amorphous Si₃N₄ surface with 4.3 NH₂ and 4.3 NH groups per nm², surface N atom (bonded to 3 Si; 3.7 Å below the adsorbate-free surface's top heavy atom) beside intact adsorbed Hf(NMe2)4, coverage 0.86 per nm²; HSE06 ΔSCF on r²SCAN+rVV10 geometries (remark: its lab check passed, but had no case like this; one small patch, and a learned potential made the glass; the surface is metastable, as it has a lower form; a bond of the surface opens); binding energy Eb of the nitrogen 1s level with respect to the vacuum level of the surface without adsorbates (calibrated to one measured line) 401.28 eV; N 1s binding energy shift relative to the substrate peak 0.21 eV